Computed values

C10H13N5O4 (P21) was studied in r2SCAN+rVV10, where its minimum H–O interatomic distance equals 0.99 angstrom, its minimum H–N interatomic distance equals 1.04 angstrom, its minimum C–H interatomic distance equals 1.08 angstrom, its minimum C–O interatomic distance equals 1.22 angstrom, its N–N nearest-neighbor distance equals 1.31 angstrom and its C–C nearest-neighbor distance equals 1.35 angstrom.